{"formula": "V₈Rh", "sg": "I4/mmm, #139", "xc": "DFT (r2SCAN)", "DOS near E_F (about ±0.4 eV) [states/eV per atom]": 1.115}
{"formula": "Hf3ZrS7Te", "sg": "P3m1", "case": "Ta substituting for Zr, 1 in 4", "xc": "DFT-LDA", "DOS near E_F (about ±0.4 eV) [states/eV per atom]": 0.202}
{"formula": "NbPd2Al3", "sg": "P4/mmm", "case": "Mn substituting for Nb, 1 in 4", "xc": "DFT (PBEsol)", "DOS near E_F (about ±0.4 eV) [states/eV per atom]": 0.397, "spin polarization around the Fermi energy [%]": -1.26, "total spin moment per cell [μ_B]": 2.78, "largest single-site spin moment (m_max) [μ_B]": 3.003}
{"formula": "Ti3Ir4In", "sg": "P4/mmm", "case": "Hg substituting for In, 1 in 4", "xc": "DFT (PBEsol)", "DOS near E_F (about ±0.4 eV) [states/eV per atom]": 0.628}